{"formula": "NbFeAl₂", "sg": "P4/mmm, #123", "xc": "r²SCAN", "unscreened intraband plasma energy [eV]": 3.90, "minimum Drude plasma frequency over polarization directions [eV]": 2.98, "lowest-energy plasmon [eV]": 19.26, "solar energy absorption of an opaque layer [%]": 45, "luminous transmittance of a 10 nm thick film [%]": 26, "spectral extent of optical hyperbolicity [eV]": 0.00}